Simulation summary

GGA-PBE predicts that Fe3 Ge2 Mo2 W1 (No. 25) has a magnetic moment per atom of 0.76 Bohr magnetons per atom.

GGA-PBEsol gives the (100) surface of TiW (Cmmm) (6.3 Å film) a surface energy σ of 3.00 J/m2.

LDA predicts that a (110)-oriented surface of Ge1 Si1 Zr1 (No. 22) (6.6 Å film) has a WF of 4.12 eV.

HSE06@PBE predicts that an atomically thin sheet of H2 Mg4 O5 (No. 164) (1 layer) has a valence band maximum below the vacuum level of 4.98 eV.

GGA-PBEsol predicts that a (11-20)-oriented surface of Ir1 Ru1 (No. 187) (9.5 Å film) has a WF of 4.83 eV.

r²SCAN gives a neutral carbon interstitial defect (C_{i}) in B1 zirconium mononitride (54-atom cell, Zr-rich) (remark: doubtful) an energy of formation of 4.16 eV.

GGA-PBE predicts that mercury-site indium (InHg) (next to 3 Sb) in Bi1 Hg2 K2 Sb1 (No. 187) (1 in 8) (remark: doubtful: it includes the strain energy of another functional's geometry) has a substitution energy E_sub of 0.41 eV.

RPBE gives a (10-10)-oriented surface of Mn1 Ni1 (No. 166) (7.7 Å film) (remark: doubtful: it includes the strain energy of another functional's geometry) a surface energy σ of 2.44 J/m2.

SevenNet-l3i5 (machine-learned potential) predicts that Ba2 O6 Sn1 Ti1 (No. 99) has a volume per atom of 14.1 Å³/atom.

GGA-PBE gives a neutral fluorine monovacancy (VF) (site 2 of 3) in F6 Li1 Na5 (No. 164) (36-atom cell) a mean radial shift ⟨Δr⟩ of the defect's first neighbours (negative if inward) of 0.064 Å and a maximum host-atom displacement Δr_max of 0.066 Å.

LDA predicts that tellurium-site sulfur (STe) in manganese ditelluride (MnTe2) (No. 205) (1 in 16) has an average DOS within approximately ±0.4 eV of the Fermi level of 0.912 states/eV per atom, a spin polarisation of the electronic states near the Fermi level of -75.77 %, a total spin magnetic moment of the cell of 8.358 μ_B and a largest atomic spin magnetic moment of 1.471 μ_B.

SevenNet-0+D3(BJ) (machine-learned potential) gives ordered Cd0.5Zn0.25Hg0.25Te (No. 8) a G_H of 8.74 GPa, an E_Hill of 24.49 GPa, a highest Γ-point phonon frequency of the simulation cell of 166.2 1/cm, an E_mix (ref. CdHgTe2 and CdZnTe2, both Cm) of 3.343 meV per atom, a ν (Hill average) of 0.401 and a polycrystalline P-wave velocity of 2.900 km s⁻¹.

PET-OMat-S (machine-learned potential) predicts that Cd2 Mg3 Te6 Zn1 (No. 157) has a bulk modulus B of 35 GPa.

GGA-PBE predicts that an atomically thin sheet of ordered W0.5Mo0.5S2 (No. 59) (1 layer) (remark: doubtful: it includes the strain energy of another functional's geometry) has a formation energy from the elements of -0.85 eV/atom.

GGA-PBEsol gives a (0001)-oriented surface of C40 tantalum disilicide (No. 180) (10.9 Å film) a WF of 4.25 eV. Experimentally, TaSi2 (P6222) has a work function of 4.71 eV (298 K).

LAK predicts that neutral aluminum on the carbon site (AlC) in inverse perovskite Sc3AlC (40-atom cell) has an average DOS within approximately ±0.4 eV of the Fermi level of 0.357 states/eV per atom.

AM05 predicts that Sc2Ga3AlN6 (Cm) has a calculated E_gap of 2.44 eV.

RPBE predicts that a (11-20)-oriented surface of Cd3 S1 Se2 (No. 164) (3.9 Å film) (remark: doubtful: it includes the strain energy of another functional's geometry) has a surface energy σ of 0.22 J/m2.

LDA gives an atomically thin sheet of P1 S3 Ti1 (No. 148) (3 layers) (remark: doubtful) a magnetic moment per atom of 0.00 Bohr magnetons per atom.

GGA-PBE gives Cd1 Cu2 Zr1 (No. 225) a cell length a of 6.404 Å.

PET-OMat-S (machine-learned potential) predicts that zinc-site cadmium (CdZn) in ordered Mg0.8Zn0.2O (No. 71) (1 in 5) has a substitution energy E_sub of 1.33 eV.

r2SCAN+rVV10 gives a neutral zinc monovacancy (VZn) in alpha-PbO2-type zinc difluoride (24-atom cell, F-rich) (remark: doubtful: it includes the strain energy of another functional's geometry) an energy of formation of 0.81 eV.

rev-vdW-DF2 predicts that ordered Hf1.5Ti0.5CN (No. 160) has an average DOS within approximately ±0.4 eV of the Fermi level of 0.259 states/eV per atom.

GGA-PBE gives a (111)-oriented surface of nickel (Ni) (No. 225) (8.1 Å film) a surface energy σ of 1.90 J/m2. Measurements on Ni (Fm-3m) find a mean surface energy of 1.73 J/m².